DFT results

Crystal & Symmetry & System & expt. & Method & Remark & Result \\
\hline
PdCu$_2$Al & F-43m & - & - & DFT-r2SCAN & - & lowest q = 0 optical phonon frequency ν$_{opt}$ (minus sign if imaginary) 148.4 cm-1 \\
TaMoSi$_2$ & Pmm2 & - & - & PET-MAD-S 1.6 (machine-learned potential) & doubtful: it relaxed to a cell whose proportions differ from the given one's by over 8% & lowest q = 0 optical phonon frequency ν$_{opt}$ (minus sign if imaginary) 140.3 cm-1 \\
ZrSe2Br2 & C2/m & - & - & r2SCAN+D3(BJ) & - & lowest q = 0 optical phonon frequency ν$_{opt}$ (minus sign if imaginary) 53.26 cm-1 \\
Na$_2$CsNbO$_4$ & I-42m & biaxial ε$_∥$ = -1%, (001) plane & - & DFT-HSE06 & - & lowest q = 0 optical phonon frequency ν$_{opt}$ (minus sign if imaginary) 88.02 cm-1 \\
B2 PdIn & - & biaxial ε$_∥$ = -2%, (111) plane & - & DFT-HSE06 & - & lowest q = 0 optical phonon frequency ν$_{opt}$ (minus sign if imaginary) 122.4 cm-1 \\
ordered Ga$_{0.8}$Al$_{0.2}$P$_{0.2}$As$_{0.8}$ & R3m & -2.25% biaxial strain parallel to (0001), zero out-of-plane strain & - & DFT-HSE06 & - & lowest q = 0 optical phonon frequency ν$_{opt}$ (minus sign if imaginary) 47.85 cm-1 \\
Sr$_2$MnO$_3$ & Immm & [010] axis strained uniaxially by +0.5% & - & DFT-PBEsol & - & lowest q = 0 optical phonon frequency ν$_{opt}$ (minus sign if imaginary) 126.0 cm-1 \\
LaCoGa$_5$ & P4/mmm & - & - & DFT-PBEsol & - & lowest q = 0 optical phonon frequency ν$_{opt}$ (minus sign if imaginary) 62.47 cm-1 \\
MgTaCo2 & P4/mmm & +1.6% biaxial strain in the (001) plane, other dimensions held & - & DFT-PBEsol & - & lowest q = 0 optical phonon frequency ν$_{opt}$ (minus sign if imaginary) 138.5 cm-1 \\
NbNiCuAl & P6$_3$mc & - & - & PET-OMat-S (machine-learned potential) & - & lowest q = 0 optical phonon frequency ν$_{opt}$ (minus sign if imaginary) 112.5 cm-1 \\
ordered Ge$_{0.25}$Si$_{0.75}$ & P-4m2 & biaxial ε$_∥$ = +0.75%, (001) plane & Ge0.25Si0.75 (alloy, amorphous): thermal conductivity = 0.76 W/(m K) (298 K, sputtered film, out-of-plane) & DFT-PBEsol & - & lowest q = 0 optical phonon frequency ν$_{opt}$ (minus sign if imaginary) 117.3 cm-1; κ$_L$ (⊥ c, 300 K) 75.05 W m-1 K-1; isotopically pure lattice thermal conductivity κ$_{pure}$ at room temperature, averaged over x, y and z 77.92 W m-1 K-1 \\
CaTl$_2$I$_4$ & C2/m & at 2 GPa & - & DFT-r2SCAN & - & lowest q = 0 optical phonon frequency ν$_{opt}$ (minus sign if imaginary) 21.70 cm-1; ε$_∞$ (isotropic average) 5.095; mean long-wavelength refractive index 2.257 \\
ZrPt2S2Te4 & P3m1 & at 1.5 GPa & - & rVV10 & - & lowest q = 0 optical phonon frequency ν$_{opt}$ (minus sign if imaginary) 28.96 cm-1 \\
CoNi2Ga & P4/mmm & -1% uniaxial strain along [001] & - & DFT-HSE06 & doubtful & lowest q = 0 optical phonon frequency ν$_{opt}$ (minus sign if imaginary) 176.4 cm-1 \\
MoZnAl2 & I-4m2 & - & - & SevenNet-0 (machine-learned potential) & - & lowest q = 0 optical phonon frequency ν$_{opt}$ (minus sign if imaginary) 100.1 cm-1 \\
Na$_2$RuBr$_6$ & Fm-3m & - & - & DFT-r2SCAN & doubtful: the run may have ended in a false, metastable or unconverged electronic or spin state & lowest q = 0 optical phonon frequency ν$_{opt}$ (minus sign if imaginary) -96.87 cm-1 \\
LaSe$_2$ & Immm & biaxial ε$_∥$ = +2.25%, (010) plane & - & r2SCAN+D3(BJ)-ATM & - & lowest q = 0 optical phonon frequency ν$_{opt}$ (minus sign if imaginary) -41.08 cm-1; ε$_∞$ (isotropic average) 6.497; mean long-wavelength refractive index 2.549 \\
GeSn$_4$C & Cm & at 3 GPa & - & DFT-PBEsol & - & lowest q = 0 optical phonon frequency ν$_{opt}$ (minus sign if imaginary) 15.61 cm-1 \\
NiSi$_2$P$_3$ & Imm2 & - & - & DFT-r2SCAN & - & lowest q = 0 optical phonon frequency ν$_{opt}$ (minus sign if imaginary) 142.5 cm-1 \\
Sc3InGaN5 & Imm2 & - & - & DFT-HSE06 & - & lowest q = 0 optical phonon frequency ν$_{opt}$ (minus sign if imaginary) -67.40 cm-1 \\
ordered Ga$_{0.5}$Al$_{0.5}$As$_{0.25}$Sb$_{0.75}$ & P3m1 & - & - & DFT (LDA) & - & lowest q = 0 optical phonon frequency ν$_{opt}$ (minus sign if imaginary) 39.88 cm-1 \\
chalcopyrite CuAlS2 & I-42d & +3% biaxial strain in the (110) plane & - & DFT-r2SCAN & - & lowest q = 0 optical phonon frequency ν$_{opt}$ (minus sign if imaginary) 77.23 cm-1 \\
TaAu$_5$ & C2/m & +3% biaxial strain parallel to (001), zero out-of-plane strain & - & CHGNet 0.3.0 (machine-learned potential) & doubtful: it relaxed to a cell whose proportions differ from the given one's by over 8% & lowest q = 0 optical phonon frequency ν$_{opt}$ (minus sign if imaginary) 13.93 cm-1 \\
CsKAgSb & P2$_1$/m & biaxial ε$_∥$ = -2.4%, (001) plane & - & DFT-HSE06 & - & lowest q = 0 optical phonon frequency ν$_{opt}$ (minus sign if imaginary) 41.45 cm-1 \\